Computed values

Task: estimate the PBEsol result for a (010)-oriented surface of B1 Cs1 F4 in Pnma (8.7 Å thick film).
Answer: ionisation energy 8.33 eV

Task: estimate the PBEsol+DMFT result for Fe substituting for Al in MgAl2O4 spinel in Fd-3m (1 in 16).
Answer: largest local d moment surviving at long times in the paramagnet 4.713 μ_B and largest instantaneous d-shell magnetic moment 4.739 μ_B

Q: What does HSE06 give for the neutral Va_P defect (site 1 of 5) in ordered Ga0.375Al0.625P0.625As0.375 in Cm (supercell size: 32 atoms)?
A: The theoretical largest spacing between adjacent energy levels near the Fermi level is 0.457 eV and the theoretical HOMO-LUMO gap is 0.000 eV.

Q: What does PBEsol give for the neutral Va_Al defect (next to 3 N) in Al5 As1 N4 in Cm (supercell size: 30 atoms)?
A: The density of states N(E) averaged over approximately EF ± 0.4 eV is 0.182 states/eV per atom.

Task: estimate the r²SCAN+SOC result for Ag5Pb2O6 in P-31m.
Answer: density of states N(E) averaged over approximately EF ± 0.4 eV 0.101 states/eV per atom

Task: estimate the rVV10 result for a (100)-oriented surface of O1 S2 Sb2 in Cmc21 (7.7 Å thick film) (remark: doubtful: it includes the strain energy of another functional's geometry).
Answer: surface energy σ 0.45 J/m2

Task: estimate the r2SCAN result for a (11-20)-oriented surface of Ag1 Ba2 Si1 in R3m (4.6 Å thick film).
Answer: nearest-neighbor distance averaged over all atoms 2.900 Å, slab thickness between the outermost nuclei 2.417 Å and smallest interatomic separation 2.530 Å

Task: estimate the MS-B86bl result for Y3AgPd2Si2Ge in Amm2.
Answer: density of states N(E) averaged over approximately EF ± 0.4 eV 0.481 states/eV per atom

Task: estimate the PET-OMat-S (machine-learned potential) result for ScInAlN3 in C2/c (remark: without LO-TO splitting).
Answer: top zone-centre optical mode 639 cm⁻¹

Task: estimate the r²SCAN+SOC result for a (100)-oriented surface of ordered InP0.5As0.5 in Pca21 (10.9 Å thick film).
Answer: theoretical energy band gap 0.79 eV

Task: estimate the PBEsol result for the Cr_Ti defect in B2 TiCo (1 out of 16).
Answer: substitutional energy 1.08 eV

Q: What does r²SCAN+D4 give for a two-dimensional crystal of 12H-CdI2 in P-3m1 (1-layer slab)?
A: The ionisation energy is 6.67 eV.